An O atom (bonded to 3 In and 1 Ga; 3.30 Å from the defect) at interstitial H (charge -1; as a hydroxyl; nearest metals Ga at 2.4 Å, In at 2.4 Å, Zn at 2.4 Å, In at 2.7 Å and Ga at 3.4 Å) in amorphous phase of InGaZnO4 (3 K/ps quench) was studied in HSE06 on r²SCAN geometries (remark: such values missed their lab check; a learned potential made the glass; metals trap two of the electrons, and in HSE06 such forms are almost never as stable as charge +1; includes a lasting rearrangement of the glass), where its C_Q(¹⁷O) equals 3.60 MHz.
Within PBEsol on r²SCAN+rVV10 geometries, a free-standing (0001) film of 4 cation layers cut from hexagonal (P-3m1) La2O3 (Miller indices referred to a 3.9 × 3.9 × 6.1 Å cell, 2×2 surface cell, 5 H2O adsorbed per 53 Å² cell on each surface) (remark: the same calculation in r2SCAN+rVV10 missed its lab check; the film left that phase as it relaxed, and what it became depends on the search; the phase may yet survive in DFT) is found to have a [E(slab + n H2O) − E(bare slab) − n E(H2O)]/n of -1.192 eV.
Within DFT-PBEsol, hydrogen atoms inserted at random interstitial positions in NiSi2 (space group Fm-3m) (12.1 defects per 100 lattice sites) (remark: many defects may have changed form on relaxing; not fully relaxed) is found to have a root-mean-square displacement of atoms from their ideal lattice positions of 0.27 Å, a largest principal strain against the perfect crystal at equal volume (in any cell, uncertain by up to 2 points) of 1.2 %, an average number of Si neighbors per interstitial atom of 7.3 and an average number of Ni neighbors per interstitial atom of 3.5.
Within DFT (LDA), wurtzite GaN with 16.7% Zn and 16.7% Hf on the cation sublattice ((0001) thin film under -2% biaxial strain, one quasirandom Ga32Zn8Hf8N48 supercell) (remark: the same calculation in r2SCAN+rVV10 missed its lab check) is found to have an optical dielectric constant normal to the c-axis of 6.31 and an extraordinary component of the high-frequency dielectric tensor, E ∥ c of 6.60.
the gas-phase dissociative ionization e⁻ + TaCl4(acac) → TaCl4 + acac⁺ (rearranged) + 2 e⁻ (acac: acetylacetonato) was studied in B2GP-PLYP-D3(BJ)//ωB97X-D3(BJ) (remark: not checked against measurements), where its 0 K thermochemical threshold energy equals 12.95 eV.
Within rev-vdW-DF2//r²SCAN+rVV10, SiMe4 adsorbed on bare monoclinic ZrO2(-111) (not dissociated, surface concentration 0.75E14 cm-2) (remark: not checked against measurements) is found to have an adsorption energy (negative if bound) of -0.52 eV.
A Pt substitutional (Pt_Si) in Si (charge +1, spin 1/2, about C3v symmetry, nucleus: Si with 4 Si at 2.35 to 2.36 Å, 3.8 Å from the atom with the most spin, mean of 3 alike) was studied in PBEsol on HSE06 geometries, where its site spin magnetisation (Voronoi-cell integration) equals 0.028 electrons.
Within r²SCAN-D4/SMD//B3LYP-D4 with 12 explicit outer waters, complex formation in water (C5H7O2⁻ + [Bi(H2O)8]³⁺ ⇌ [Bi(C5H7O2)(H2O)6]²⁺ + 2 H2O) (ligand, in any protonation state: acetylacetonate) (remark: the same calculation in ωB97M-V/SMD missed its lab check; the method's mean absolute error on like measurements is 1.9 log units) is found to have a lg K for complex formation at 25 °C of 9.7.
Within DFT (LDA), monoclinic Hf0.5Zr0.5O2, space group P21/c, doped with gadolinium (12.5% of cation sites) and containing 3.12% compensating oxygen vacancies (0 GPa, Hf14Zr14Gd4O62 quasirandom supercell, single configuration) (remark: not checked against measurements; 4f levels left out) is found to have a calculated bandgap energy (counting any defect levels) of 3.59 eV.
Within RPBE-D3//r²SCAN+rVV10, BuPO3H2 adsorbed on amorphous HfO2 with 6.7 OH per nm² (coverage 0.42 per nm², reacted: split into C4H10PO3 (on Hf) and H (on O), 1 O-H bond opened) (remark: not checked against measurements; one small patch, and a learned potential made the glass; other products may be lower) is found to have an adsorption energy of the reacted state relative to the gas-phase molecule (negative if exothermic) of -2.26 eV.
An O atom (bonded to 3 In and 1 Zn; 3.85 Å from the defect) at interstitial H (charge +1; as a hydroxyl; nearest metals Zn at 2.3 Å, In at 2.6 Å, In at 2.6 Å, Zn at 2.6 Å and In at 3.0 Å) in amorphous phase of In-Ga-Zn-O with 4:2:3 cation stoichiometry was studied in LAK on r²SCAN geometries (remark: such values missed their lab check; a learned potential made the glass; the structure isn't a minimum in HSE06; includes a lasting rearrangement of the glass), where its C_Q(¹⁷O) equals -2.05 MHz.
Within DFT-r2SCAN, an O atom (bonded to 2 In and 2 Zn; 2.59 Å from the defect) at an O vacancy holding one H (charge +1; as H on metal; the missing O was bonded to 2 In and 2 Zn; nearest metals Zn at 1.8 Å, In at 2.1 Å, In at 2.3 Å, Zn at 2.5 Å and In at 3.1 Å) in amorphous phase of In-Ga-Zn-O with 1:1:2 cation stoichiometry (remark: such values missed their lab check; a learned potential made the glass) is found to have a C_Q(¹⁷O) of 1.62 MHz and an electric-field-gradient (EFG) asymmetry η of 0.36.
Within PBE0-D3(BJ)//ωB97X-D3(BJ), the gas-phase dissociative electron attachment e⁻ + ZrCl4(SMe2) → ZrCl3(SMe2)⁻ + Cl (remark: not checked against measurements; a ground state's spin is unsure) is found to have a 0 K thermochemical threshold energy of 3.70 eV.
Within optB88-vdW//rev-vdW-DF2, the reaction CHCHCCH* + O* → CHCCHC* + OH* on Ru(10-15) (remark: not checked against measurements) is found to have an energy change of the surface reaction, each species adsorbed on its own of 0.20 eV.
gaseous SiMe2(OH)⁻ (singlet, anion of: hydroxodimethylsilicon) was studied in ωB97X-D3(BJ), where its Hirshfeld charge of the silicon atom equals -0.16 e, its Hirshfeld partial charge on each Me ligand equals -0.28 e and its Hirshfeld charge of the hydroxo ligand equals -0.28 e.
An In atom (neighbours O at 2.16, 2.18, 2.19 and 2.25 Å; H at 1.78 Å; nearest metal Ga at 2.93 Å; 1.78 Å from the defect) at an O vacancy holding two H (charge 0; as two H on metals; the missing O was bonded to 2 In and 1 Zn; nearest metals In at 2.0 Å, Zn at 2.3 Å, In at 2.4 Å, Ga at 2.8 Å and Ga at 3.4 Å) in amorphous phase of In-Ga-Zn-O with 3:2:1 cation stoichiometry was studied in LAK on r²SCAN geometries (remark: such values missed their lab check, which had only other elements; a learned potential made the glass), where its quadrupole coupling constant C_Q of ¹¹⁵In equals -280 MHz and its electric-field-gradient (EFG) asymmetry η equals 0.39.
Within HSE06+rVV10 on r²SCAN+rVV10 geometries, one Nb atom on free-standing monolayer 1H-MoS2 with a 21.8° tilt boundary of pentagons and heptagons, with Mo-Mo bonds (remark: not checked against measurements; leaving the opening costs more) is found to have a ΔE‡ for passage through the sheet, relative to the landing site of 1.01 eV.
the aqueous conversion of [Co(C2H4NO2)(H2O)4]⁺ (octahedral, quartet, ligand bound by 1 amine N and 1 carboxyl O) to [Co(C2H4NO2)(H2O)5]⁺ (octahedral, quartet, ligand bound by 1 carboxyl O) (balanced by liquid water; ligand, in any protonation state: glycinate) was studied in LC-ωPBE-D3(BJ)/SMD//B3LYP-D4 with no outer waters (remark: not checked against measurements), where its ΔG° at 25 °C equals 48.9 kJ/mol.
H on O's site (1.8 Å into the monoclinic HfO2(010) from the electrode's outer plane; nearest its centre are H at 0.0 Å, Ti at 1.9 Å and Hf at 1.9 Å) in a stack of metal-insulator-metal stack of monoclinic (010) HfO2 with (001) TiN electrodes was studied in PBEsol on r²SCAN geometries (remark: atoms' shifts narrowly missed their lab check; one small model of the interface; the stack has a lower, rebuilt form), where its defect-induced Ti 2p BE shift in the initial-state approximation (one atom, 1.9 Å from the defect center) equals -0.39 eV, its defect-induced Hf 4f BE shift in the initial-state approximation (one atom, 1.9 Å from the defect center) equals 0.68 eV, its defect-induced Hf 4f BE shift in the initial-state approximation (one atom, 2.0 Å from the defect center) equals 0.51 eV, its defect-induced O 1s BE shift in the initial-state approximation (one atom, 2.3 Å from the defect center) equals 1.08 eV, its initial-state ΔBE(O 1s) due to the defect (single atom, lower ΔBE of 2 site types 2.5 Å from defect center) equals 0.07 eV and its defect-induced O 1s core-level binding energy shift (initial-state approximation, single atom at 2.5 Å from the defect centre, higher-valued of 2 groups there) equals 0.27 eV.
Within DFT-r2SCAN, a Ga atom (with a share of the trapped electrons; neighbours O at 1.89, 1.94 and 1.95 Å; nearest metal In at 2.81 Å; 1.81 Å from the defect) at an O vacancy holding one H (charge -1; as H on metal; the missing O was bonded to 1 In, 2 Ga and 1 Zn; nearest metals Ga at 1.8 Å, In at 2.0 Å, In at 2.2 Å, Zn at 2.5 Å and In at 3.2 Å) in amorphous phase of In-Ga-Zn-O with 1:2:1 cation stoichiometry (remark: such values missed their lab check; a learned potential made the glass; the structure isn't a minimum in HSE06; metals trap two of the electrons, and in HSE06 such forms are almost never as stable as charge +1) is found to have a nuclear quadrupole coupling constant C_Q of ⁷¹Ga of -18.1 MHz and an electric-field-gradient (EFG) asymmetry η of 0.57.
An O atom (bonded to 2 Si at 1.63 to 1.64 Å with an angle of 136°; 2.5 Å from the defect's centre; 0.6 Å into the amorphous SiO2 from the Si/SiO2 interface at the channel's upper face) at interstitial H (charge +1; 1.3 Å into the amorphous SiO2 from the Si/SiO2 interface at the channel's upper face) in a stack of HfO2/SiO2 on Si(001) was studied in DFT-HSE06 (remark: one small model of the interface), where its ground-state IAO charge of O equals -0.92 e.
cubic zinc-blende GaN with 41.7% of the cations substituted by Sc (0 GPa, Ga28Sc20N48 quasirandom supercell, single configuration) was studied in HSE06 on r²SCAN+rVV10 geometries (remark: not checked against measurements), where its ΔE relative to wurtzite equals 76.9 meV per formula unit.
the gas-phase ion-pair formation e⁻ + ZnMe(SH) → Zn(SH)⁻ + CH3⁺ + e⁻ was studied in PBE0-D3(BJ)//ωB97X-D3(BJ) (remark: not checked against measurements), where its 0 K thermochemical threshold energy equals 11.35 eV.
Within r²SCAN+rVV10, a substrate-free Hf0.5Zr0.5O2 film with a thickness of 6 cation layers, cut parallel to the (010) plane of the polar Pca21 crystal (P ∥ c, alt. Hf/Zr planes, O swapped for 2 F on both sides, 2× per side per 27 Å²) (remark: not checked against measurements) is found to have an energy of the parent bulk crystal relative to the bulk monoclinic (P21/c) phase of 38.7 meV per cation.
the gas-phase dissociative electron attachment e⁻ + PH2Et → PHEt + H⁻ was studied in PBE0-D3(BJ)//ωB97X-D3(BJ) (remark: not checked against measurements), where its 0 K thermochemical threshold energy equals 2.73 eV.
Within ωB97M-V//r²SCAN+rVV10, the reaction Si* + F* + CH3OH(g) → Si(OCH3)* + HF(g) at a top Si atom (originally bonded to 3 O and 1 F) on α-cristobalite SiO2(101) with an F coverage of 4.9 nm⁻² (surface unit cell of 1.63 nm²) (remark: not checked against measurements) is found to have a reaction energy of the ligand's uptake of 0.22 eV.
Within B2GP-PLYP-D3(BJ)//ωB97X-D3(BJ), the gas-phase dissociative electron attachment e⁻ + SiCl(OSiH3) → SiCl + SiH3O⁻ (remark: not checked against measurements) is found to have a 0 K thermochemical threshold energy of 2.32 eV.
C interstitial inside the layer of free-standing monolayer 2H-MoTe2 was studied in r²SCAN+rVV10 (remark: not checked against measurements), where its binding energy of the free neutral atom to the sheet (positive if bound) equals 4.98 eV.
Within r²SCAN+rVV10, monoclinic P21/c HfO2 with 12.5% of the cation sites substituted by Ta and 3.12% left vacant for charge compensation (0 GPa, Hf27Ta4O64 quasirandom supercell, single configuration) is found to have an effective coordination number around Ta of 5.9, a mean bond distance of Ta to its bonded neighbours of 2.011 Å, an effective coordination number around Hf of 6.7, a mean bond distance of Hf to its bonded neighbours of 2.122 Å, an effective coordination number around O of 3.3 and a mean bond distance of O to its bonded neighbours of 2.108 Å.
the aqueous reaction Si(OH)(CH3)3 + H3PO4 → Si(CH3)3(OP(O)(OH)2) + H2O (undissociated molecules at 1 mol/L in pure water, no explicit solvent) was studied in r²SCAN-D4/SMD//B3LYP-D4 (remark: checked against only a few measurements), where its reaction Gibbs energy ΔrG at 25 °C equals -8.0 kJ/mol.
Within scalar-relativistic Hartree-Fock, the F–Al pair (neutral atoms, isolated) (zero of energy at infinitely separated atoms, lowest electronic state obtained) (remark: not checked against measurements) is found to have a pair potential V(r) at r = 1.4 Å of -3.833 eV.
the gas-phase dissociative ionization e⁻ + EtOH → OEt⁺ (rearranged) + H + 2 e⁻ (parent molecule: ethanol) was studied in PBE0-D3(BJ)//ωB97X-D3(BJ), where its 0 K thermochemical threshold energy equals 10.57 eV.